Simulation summary

r²SCAN run on LaPd₅Sn₂ [Immm] finished: formation energy per atom = -0.6 eV atom⁻¹